a regular Si-N bond near the interface of nitrided SiO2 on 4H-SiC(11-20) (0.8 Å into the 4H-SiC from interface 1, total charge 0, reaction: among the atoms of Si-N + H2O, a step that breaks Si-O and O-H and forms Si-O, Si-O and N-H) was studied in r2SCAN+rVV10 (remark: one path at one site in one model; a more direct path may be much lower; not checked against measurements), where its energy of the transition state relative to the neutral site alone and H2O in the gas equals 1.63 eV.

Within r²SCAN, a regular Si-O bond near the interface of orthorhombic Hf0.5Zr0.5O2(100) on amorphous SiO2 (0.6 Å into the amorphous SiO2 from interface 1, total charge 0, reaction: among the atoms of Si-O + H2O, a step that breaks Hf-O, Hf-O and O-H and forms Hf-O and O-H) (remark: one path at one site in one model; a more direct path may be much lower; not checked against measurements) is found to have an energy of the transition state relative to the neutral site alone and H2O in the gas of 0.79 eV.

a regular Si-N bond near the interface of Si3N4 on Si(001) (0.5 Å into the Si from interface 1, total charge 0, reaction: Si-N + H2O → Si-OH + H-N) was studied in r²SCAN (remark: one path at one site in one model; not checked against measurements), where its energy of the transition state relative to the neutral site alone and H2O in the gas equals 0.68 eV and its energy of the final state relative to the neutral site alone and H2O in the gas equals 0.05 eV.

V_O near the Si4O5N2/Si(001) interface (1.9 Å into the amorphous Si4O5N2 from interface 1, total charge 0, reaction: among the atoms of Si-Si + H2O, a step that breaks Si-Si and O-H and forms Si-H and Si-H) was studied in RPBE (remark: one path at one site in one model; a more direct path may be much lower; not checked against measurements), where its energy of the transition state relative to the neutral site alone and H2O in the gas equals 2.16 eV.

Within HSE06, a regular Si-Si bond near the interface of SiO2 on Si0.5Ge0.5(001) strained to Si (1.6 Å into the Si0.5Ge0.5 from interface 1, total charge 0, reaction: among the atoms of Si-Si + H2O, a step that breaks Si-Si and O-H and forms Si-O, Si-H and Si-O) (remark: one path at one site in one model; a more direct path may be much lower; not checked against measurements) is found to have an energy of the transition state relative to the neutral site alone and H2O in the gas of 2.48 eV.

Within RPBE, a regular Si-O bond near the interface of SiO2 on Si(001) (0.7 Å into the amorphous SiO2 from interface 1, total charge 0, reaction: among the atoms of Si-O + H2O, a step that breaks O-H and forms Si-O and O-H) (remark: one path at one site in one model; a more direct path may be much lower; not checked against measurements) is found to have an energy of the transition state relative to the neutral site alone and H2O in the gas of 1.94 eV.

Within HSE06, a regular In–O bond near the a-Al2O3/bixbyite In2O3(001) interface (0.6 Å into the bixbyite In2O3 from interface 2, total charge 0, reaction: In-O + H2O → In-OH + H-O) (remark: one path at one site in one model; not checked against measurements) is found to have an energy of the transition state relative to the neutral site alone and H2O in the gas of 1.36 eV and an energy of the final state relative to the neutral site alone and H2O in the gas of 1.08 eV.

a regular Al-O bond near the interface of Al2O3 on GaN(0001) (1.6 Å into the amorphous Al2O3 from interface 1, the Ga face, (0001), of GaN against Al2O3, total charge 0, reaction: Al-O + H2O → Al-OH + H-O) was studied in r²SCAN (remark: one path at one site in one model; the bonds that change differ from those named; a higher saddle may be missing; more than one step, with one saddle converged; not checked against measurements), where its energy of the transition state relative to the neutral site alone and H2O in the gas equals 1.19 eV.

Within HSE06, an ordinary bond between two As atoms in the near-interface region of Al2O3 on (001)-oriented, As-terminated In0.5Ga0.5As (1.2 Å into the In0.5Ga0.5As from interface 2, the lower As-terminated (001) face of In0.5Ga0.5As against Al2O3, total charge 0, reaction: As-As + H2O → As-OH + H-As) (remark: one path at one site in one model; an end point may not be fully relaxed; more than one step, with one saddle converged; not checked against measurements) is found to have an energy of the transition state relative to the neutral site alone and H2O in the gas of 0.70 eV.

regular Zr-O bond near the a-ZrO2/a-SiO2 interface (2.1 Å into the amorphous ZrO2 from interface 1, total charge 0, reaction: Zr-O + H2O → Zr-OH + H-O) was studied in r²SCAN (remark: one path at one site in one model; the bonds that change differ from those named; an end point may not be fully relaxed; may include a change elsewhere in the stack; more than one step, with one saddle converged; not checked against measurements), where its energy of the transition state relative to the neutral site alone and H2O in the gas equals 1.16 eV.

Within r²SCAN, a regular Ge-Ge bond near the nitrogen-incorporated GeO2/Ge(001) interface (1.1 Å into the Ge from interface 2, total charge 0, reaction: among the atoms of Ge-Ge + H2O, a step that breaks Ge-Ge and O-H and forms Ge-H and Ge-H) (remark: one path at one site in one model; a more direct path may be much lower; not checked against measurements) is found to have an energy of the transition state relative to the neutral site alone and H2O in the gas of 2.03 eV.

Within HISS, a regular Si-Si bond near the SiO2/Si0.75Ge0.25(001) interface with Si0.75Ge0.25 strained to Si (1.6 Å into the Si0.75Ge0.25 from interface 1, total charge 0, reaction: among the atoms of Si-Si + H2O, a step that breaks Si-Si and O-H and forms Si-O, Si-H and Si-O) (remark: one path at one site in one model; a more direct path may be much lower; not checked against measurements) is found to have an energy of the transition state relative to the neutral site alone and H2O in the gas of 2.56 eV.